Simulation summary

Compound & Space group & Case & Method & Remark & Result \\
\hline
H-decorated N_O defect in the near-interface region of a-Al$_2$O$_3$ on bixbyite In$_2$O$_3$(001) & - & 7.2 Å into the bixbyite In2O3 from interface 1 & DFT-HSE06 & one site in one model; the passivant doesn't stay bonded at the defect; this method missed its lab check & ε(+3/0) above E$_V$ of bixbyite In$_2$O$_3$ 1.22 eV \\
alpha-quartz SiO$_2$ & P3$_2$21, No. 154 & complex formed by a substitutional phosphorus impurity at the silicon site and a substitutional sulfur impurity at the oxygen site, charge -1 & DFT-r2SCAN & such values missed their lab check; the frozen core may make Si's shifts 10 to 20% too large & initial-state Si 2p core-level shift ΔE$_B$ with respect to the perfect crystal for the atom at 2.2 Å from the defect centre -1.61 eV; initial-state Si 2p core-level shift ΔE$_B$ with respect to the perfect crystal for the atom at 3.2 Å from the defect centre -0.61 eV; initial-state Si 2p core-level shift ΔE$_B$ with respect to the perfect crystal for the atom at 3.5 Å from the defect centre -0.71 eV; initial-state Si 2p core-level shift ΔE$_B$ with respect to the perfect crystal for the atom at 3.9 Å from the defect centre -0.82 eV \\
ZnGaInO$_4$ & P2/m, No. 10 & substitutional manganese impurity at the gallium site, with its cations ordered, net spin 4 μB at charge 0 and 5 μB at charge -1 & DD-r2SCAN + one-dimensional multiphonon theory with HSE06 coupling & such values missed their lab check badly, and real capture can be far faster & direct non-radiative multiphonon capture cross-section for electrons at 300 K, defect initially in charge state 0 1.8e-16 cm² \\
Ti at the Σ3 (112)[1-10] symmetric tilt grain boundary (coherent twin) in bcc Mo & - & 1.37 solute atoms per nm² & DFT-PBEsol & the same calculation in r2SCAN missed its lab check; the solute's site lies off the boundary plane & solute segregation energy from its most stable site in bulk Mo to the most favourable segregation site (negative for exothermic segregation) 0.15 eV \\
H–Si(100)(2×1) with one Si–H bond per dimer atom & - & C atom (in C11H21O2; bonded to H, O and 2 C) of reacted 2,2,6,6-tetramethyl-3,5-heptanedione (enol) (turned into C11H21O2 (with H from the slab, on Si)), coverage 0.42 per nm² & PBEsol ΔSCF on r2SCAN+rVV10 geometries & not checked against measurements; other products may be lower & core-level C 1s binding-energy shift (relative to C bonded to O and 2 C in gaseous Hthd, 1.25, 1.43 and 1.53 Å from its heavy neighbours) -1.52 eV \\
clean (111) surface of copper & - & reaction HfI4 → HfI3* + I* at a full inhibitor layer of pyridine (bound by pyridine → C5H4N* + ½ H2; 4.7 per nm²), 1.48 nm² cell, gas at 10 Pa & transition-state theory on r2SCAN+rVV10 & not checked against measurements; the inhibitors move aside, over an unknown barrier; with estimated vibrations & Arrhenius activation energy of the reaction from the adsorbed state at 250 °C 0.87 eV; base-10 logarithm of the Arrhenius A factor for reaction from the adsorbed precursor state in s⁻¹ at 250 °C 12.7; log10 of the first-order rate constant for reaction of the adsorbed species, in s⁻¹, at 250 °C 4.3; base-10 logarithm of the reverse rate coefficient in s⁻¹ at 250 °C 10.1; log10 of the one-way (forward) rate per site in s⁻¹ at 250 °C, with no reverse reaction -4.7 \\
AlN(10-10), with one F on each top Al and one H on each top N, after adsorbing 8.6 HF per nm² & - & 0.93 nm² cell & r2SCAN+rVV10 & a rebuilt layer, which a real surface needn't reach & valence-band maximum (VBM) of the upper half-slab on the absolute vacuum scale -7.44 eV; local LUMO energy in the slab's upper half (vacuum level as zero) -2.17 eV \\
decomposition of surface-bound CH$_2$OH to surface-bound CHOH and hydrogen adatom on Rh(111) & - & - & rev-vdW-DF2 & not checked against measurements & reaction energy with each species adsorbed separately -0.22 eV \\
aqueous cleavage of the Si-O bond of Si(OH)3-OB(OH)3⁻ (a cluster model of borosilicate glass) by F⁻ & - & 3 further explicit waters, etchant at 1 mol/L, associative path & ωB97M-V/C-PCM//B3LYP-D4 & this method missed its lab check; continuum solvation is poor at so high a charge & ΔG‡(25 °C, largest rise from reactants or any earlier minimum) 73.9 kJ mol⁻¹; log10 k (Eyring, per bond, k in s⁻¹, 25 °C, 1 M etchant) -0.2 \\
scission of surface-bound CNH into surface-bound NH and a carbon adatom on Ru(0001) & - & - & harmonic transition-state theory on r2SCAN+rVV10//rev-vdW-DF2 & the same calculation in rev-vdW-DF2 missed its lab check on barriers & log10 of the forward rate coefficient in s⁻¹ at 200 °C 2.8; log10 of the forward rate coefficient in s⁻¹ at 300 °C 4.5; log10 of the forward rate coefficient in s⁻¹ at 400 °C 5.7; log₁₀(k_−1/s⁻¹), reverse step, per site with θ = 1 for each reacting adsorbate, T = 300 °C -4.8 \\
zinc-blende-type Zn$_{0.67}$Mg$_{0.33}$O alloyed with Ga, with cation-site fractions of 12.5% Ga and 6.25% compensating vacancies & - & stress-free, one quasi-random Zn23Mg16Ga6O48 cell & DFT (LDA) & not checked against measurements & lattice constant a 4.497 angstrom \\
hydroxylated ($\bar{1}$11) surface of monoclinic HfO$_2$, bearing 2.3 terminal and 2.3 bridging OH groups per square nanometre & - & reaction O-H* + Hf(NMe2)4 → O-Hf(NMe2)3* + HNMe2 (first ligand exchange), 1.31 nm² cell & ωB97M-V//r2SCAN+rVV10 & not checked against measurements & E$_{ads}$ of the unreacted molecule (negative = bound) -3.34 eV; energy of the separated products relative to the separated reactants -3.70 eV; energy of reaction from isolated reactants to adsorbed products, before any product desorbs -3.63 eV \\